DFT results

At the r²SCAN level, the Al3 In1 N4(11-20) surface (space group #156) (8.0 Å film) shows a calculated band gap of 1.7 eV.
At the LDA level, Ge4 Pb1 Si2 Sn1 (space group #42) shows a calculated band gap of 0.0 eV.
At the MS2 level, Br6 Cs2 Pb1 Sn1 (space group #225) shows a calculated band gap of 1.1 eV.
According to PBE, the Si2 Ti1 Zr1(010) surface (space group #31) (6.8 Å film) has a calculated band gap of 0.0 eV.
At the PBEsol0 level, Hf1 N4 Si1 Zr1 (space group #24) shows a calculated band gap of 3.2 eV.
At the r2SCAN+D3(BJ)-ATM level, the Hg(11-20) surface (space group #194) (21.1 Å film) shows a calculated band gap of 0.0 eV. Experimentally, bulk Hg (solid, R-3m) has a band gap of 0 eV (a metal, no gap).
At the LDA level, Y2C electride (space group #166) shows a calculated band gap of 0.0 eV. Experimentally, Y2C (R-3m) has a band gap of 0 eV (metallic, no gap).
According to PBE, In2 P3 Tl1 (space group #156) (remark: doubtful: so small a gap may close between the k-points) has a calculated band gap of 0.0 eV.
At the LDA level, the rock-salt PbTe(110) surface (space group #225) (11.4 Å film) shows a calculated band gap of 0.2 eV. Measurements on bulk PbTe (Fm-3m) find a band gap of 0.32 eV (direct).
At the HSEsol level, the F2 Pb1(001) surface (space group #19) (12.1 Å film) shows a calculated band gap of 5.4 eV. Experiment gives bulk F2 Pb1 (cubic, Fm-3m) a band gap of 5.0 eV.
According to HSE06@PBE, a 2D sheet of Hf2 Se6 Zr1 (space group #12) (1 layer) has a calculated band gap of 1.3 eV.
At the r2SCAN0 level, O6 Sn1 Sr2 Ti1 (space group #99) shows a calculated band gap of 6.0 eV.
At the HSE03 level, a 2D sheet of S5 Sc6 Se3 Te1 shows a calculated band gap of 1.8 eV.
At the HSE06@PBE level, the cubic Na3SbS4(001) surface (7.1 Å film) shows a calculated band gap of 3.3 eV.
According to HSE06, SnSb2Se2Te2 (space group Cm) has a calculated band gap of 0.0 eV.
At the HSE06 level, the α-MgH2(100) surface (space group #136) (15.6 Å film) shows a calculated band gap of 4.3 eV.